polar o-HfO2 with 6.25% of the cations replaced by Al and 1.56% of the O sites left vacant as compensation, (111) film at -2% biaxial strain, one quasi-random Hf30Al2O63 cell, single domain, axis 1 the long one and 3 along the polarization as counted from fluorite / r2SCAN+rVV10 (remark: not checked against measurements; the polar phase is strongly distorted) / e33 -1.18 C/m² / e31 -0.57 C/m² / e32 -1.48 C/m² / e15 -0.06 C/m² / e24 1.78 C/m²
Ru2Si in Pnma, no. 62, antisite disorder, long-range order parameter 0.74, where 1 is ordered and 0 random / PBEsol / density 9.78 g/cm^3 / (V − V_perfect)/V_perfect at equal number of lattice sites (uncertainty ≥ 0.5 pp) 1.3 %